F2* on rutile TiO2(110) fluorinated with 5.2 on-top and 5.2 bridging F per nm², associative (non-dissociative) adsorption at 0.87 nm⁻²
functional: HSE06-D3//r2SCAN+rVV10
remark: not checked against measurements; depends on the slab's thickness; the surface is metastable, as it has a lower form; at best metastable, as a reacted form is lower in r2SCAN+rVV10
adsorption energy (negative if bound): -0.08 eV

SiH3N(CH3)2* on TaSi2(10-12) (Si-terminated) with 7.9 Cl per nm² pre-adsorbed, 1.53 nm² surface supercell
functional: RPBE//rev-vdW-DF2
remark: the same calculation in rev-vdW-DF2 missed its lab check on clean surfaces; the surface itself rearranges; the layer rearranges into a higher form than its reference, and a lower one may exist; an adsorbed state may be short-lived; it may split as it lands; the layer has a lower arrangement that the search missed; may include a further rebuilding of the surface
adsorption energy E_ads (negative = bound): 1.09 eV
ΔΔE_ads vs. clean surface (positive = weaker binding): 1.60 eV

Ru(dmpd)2 adsorbed on Ru(10-15) precovered with 11.8 H per nm², 1.69 nm² cell, dmpd: 2,4-dimethylpentadienyl
functional: r2SCAN+rVV10//rev-vdW-DF2
remark: the same calculation in rev-vdW-DF2 missed its lab check on clean surfaces; an adsorbed state may be short-lived
adsorption energy E_ads (negative = bound): -2.88 eV

CoCp2 adsorbed on bare Cu2O(111), associative (non-dissociative) adsorption at 0.81 nm⁻²
functional: HSE06-D3//r2SCAN+rVV10
remark: not checked against measurements; partly dissociated, with a bond stretched by over 18%; a dense layer's value rather than a lone molecule's; the surface is metastable, as it has a lower form
adsorption energy (negative if bound): -1.84 eV

SiHCl3 adsorbed on Ni-terminated δ-Ni2Si(100) (axes b < a < c) precovered with 5.7 Cl per nm², 1.05 nm² cell
functional: optB88-vdW//rev-vdW-DF2
remark: the same calculation in rev-vdW-DF2 missed its lab check on clean surfaces
adsorption energy E_ads (negative = bound): -0.93 eV

O3 adsorbed on bare tetragonal SrTiO3(001), TiO2-ended, coverage 0.83 per nm², intact
functional: r2SCAN+rVV10
remark: the gap nearly closes, so it's sensitive to the cell and method; the real surface's reconstruction is left out
adsorption energy (negative if bound): -1.20 eV

H2O on C6H6/Mo(321) at a precoverage of 1.2 C6H6/nm², 1.67 nm² surface supercell
functional: r2SCAN+rVV10//rev-vdW-DF2
remark: the same calculation in rev-vdW-DF2 missed its lab check on clean surfaces
adsorption energy E_ads (negative = bound): -0.97 eV

CO2 adsorbed on Rh(211) precovered with 7.5 O per nm², 1.07 nm² cell
functional: optB88-vdW//rev-vdW-DF2
remark: the same calculation in rev-vdW-DF2 missed its lab check on clean surfaces
adsorption energy E_ads (negative = bound): -0.32 eV